Calculated properties

crystal & space group & method & result \\
\hline
NbVCu2Ge4 & P4mm & r2SCAN + spin-orbit coupling & magnetic anisotropy energy density -0.022 MJ/m³; magnetocrystalline anisotropy (MCA) -0.016 meV per magnetic atom \\
Sr$_2$AuRhO$_6$ & #12 & r2SCAN + spin-orbit coupling & magnetic anisotropy energy density 1.45 MJ/m³; magnetocrystalline anisotropy (MCA) 1.2 meV per magnetic atom \\
ZrCo$_8$Zn$_3$ & #156 & r2SCAN + spin-orbit coupling & magnetic anisotropy energy density 1.26 MJ/m³; magnetocrystalline anisotropy (MCA) 0.15 meV per magnetic atom; anisotropy field 3.3 T; dimensionless magnetic hardness (κ) 1.31; BH_max limit 183 kJ/m³ \\
hexagonal iron monostannide & - & r2SCAN + spin-orbit coupling & magnetic anisotropy energy density -0.57 MJ/m³; magnetocrystalline anisotropy (MCA) -0.13 meV per magnetic atom \\
Sr2CaIrO6 & P21/c & r2SCAN + spin-orbit coupling & magnetic anisotropy energy density 2.89 MJ/m³; magnetocrystalline anisotropy (MCA) 2.5 meV per magnetic atom \\
MgMn$_3$Rh$_3$P$_4$ & #187 & r2SCAN + spin-orbit coupling & magnetic anisotropy energy density -0.31 MJ/m³; magnetocrystalline anisotropy (MCA) -0.097 meV per magnetic atom \\
TaFe$_2$B$_2$ & #139 & r2SCAN + spin-orbit coupling & magnetic anisotropy energy density -0.37 MJ/m³; magnetocrystalline anisotropy (MCA) -0.058 meV per magnetic atom \\
GdCl$_3$ (gadolinium chloride) & #63 & r2SCAN + spin-orbit coupling & magnetic anisotropy energy density 0.31 MJ/m³; magnetocrystalline anisotropy (MCA) 0.19 meV per magnetic atom \\
MnRu$_2$As & #225 & r2SCAN + spin-orbit coupling & magnetic anisotropy energy density -0.0003 MJ/m³; magnetocrystalline anisotropy (MCA) -0.0001 meV per magnetic atom \\
Fe2Pd5Au2 & C2/m & r2SCAN + spin-orbit coupling & magnetic anisotropy energy density 0.047 MJ/m³; magnetocrystalline anisotropy (MCA) 0.020 meV per magnetic atom \\
V2Te3 & C2/m & r2SCAN + spin-orbit coupling & magnetic anisotropy energy density 0.99 MJ/m³; magnetocrystalline anisotropy (MCA) 0.40 meV per magnetic atom \\
LiFe$_6$Ge$_5$ & #166 & r2SCAN + spin-orbit coupling & magnetic anisotropy energy density -0.014 MJ/m³; magnetocrystalline anisotropy (MCA) -0.0023 meV per magnetic atom \\
KCaCrBr$_6$ & #163 & r2SCAN + spin-orbit coupling & magnetic anisotropy energy density -0.0087 MJ/m³; magnetocrystalline anisotropy (MCA) -0.016 meV per magnetic atom \\
YFe$_2$AlC & #63 & r2SCAN + spin-orbit coupling & magnetic anisotropy energy density 0.40 MJ/m³; magnetocrystalline anisotropy (MCA) 0.090 meV per magnetic atom \\
La2MnNi9 & Cmmm & r2SCAN + spin-orbit coupling & magnetic anisotropy energy density 0.24 MJ/m³; magnetocrystalline anisotropy (MCA) 0.088 meV per magnetic atom; anisotropy field 1.4 T; dimensionless magnetic hardness (κ) 1.25; BH_max limit 39 kJ/m³ \\
RbGdTe$_4$ & #125 & r2SCAN + spin-orbit coupling & magnetic anisotropy energy density 0.18 MJ/m³; magnetocrystalline anisotropy (MCA) 0.24 meV per magnetic atom \\
Y$_3$Co$_2$Pt & #123 & r2SCAN + spin-orbit coupling & magnetic anisotropy energy density 0.065 MJ/m³; magnetocrystalline anisotropy (MCA) 0.024 meV per magnetic atom \\
Hf$_6$CrRu$_5$ & #71 & r2SCAN + spin-orbit coupling & magnetic anisotropy energy density 0.44 MJ/m³; magnetocrystalline anisotropy (MCA) 0.56 meV per magnetic atom \\
MoMnGaC & #187 & r2SCAN + spin-orbit coupling & magnetic anisotropy energy density -0.32 MJ/m³; magnetocrystalline anisotropy (MCA) -0.098 meV per magnetic atom \\
ScMn2Al4 & I4/mmm & r2SCAN + spin-orbit coupling & magnetic anisotropy energy density 0.054 MJ/m³; magnetocrystalline anisotropy (MCA) 0.018 meV per magnetic atom \\
Zn$_2$GaV$_3$O$_8$ & #148 & r2SCAN + spin-orbit coupling & magnetic anisotropy energy density -0.11 MJ/m³; magnetocrystalline anisotropy (MCA) -0.034 meV per magnetic atom \\
Mn$_2$Pd$_6$Cu & #69 & r2SCAN + spin-orbit coupling & magnetic anisotropy energy density 0.15 MJ/m³; magnetocrystalline anisotropy (MCA) 0.061 meV per magnetic atom \\
manganese dicyanamide & P4$_2$/mnm & r2SCAN + spin-orbit coupling & magnetic anisotropy energy density 0.014 MJ/m³; magnetocrystalline anisotropy (MCA) 0.016 meV per magnetic atom \\
HfV$_2$Fe$_9$ & #166 & r2SCAN + spin-orbit coupling & magnetic anisotropy energy density 0.022 MJ/m³; magnetocrystalline anisotropy (MCA) 0.0020 meV per magnetic atom \\